ScCo₂Ge₂ (#139) was studied in DFT (r2SCAN), where its calculated E_gap equals 0.00 eV.
Ti2TcAl (Fm-3m) was studied in DFT (r2SCAN), where its density equals 5.97 g/cc, its energy above the convex hull of competing phases equals 58 meV/atom, its atomisation energy per atom equals 5.32 eV per atom and its N(EF) equals 0.35 per eV per atom.